Calculated properties

the (10-10) NiAs-type palladium monotelluride surface (10.8 Å film) was studied in HSE06, where its workfunction equals 4.93 eV. Within SOGGA, the (010) surface of UFeSi in Pnma (3.8 Å film) is found to have a workfunction of 4.25 eV.